Computed values

| formula | system | functional | minimum C-Cu distance between adsorbate C and surface Cu [Å] |
|---|---|---|---|
| Cp2Ru on a clean Cu(100) surface | coverage 0.99 × 10¹⁴ cm⁻², molecular state | r2SCAN+rVV10 | 2.67 |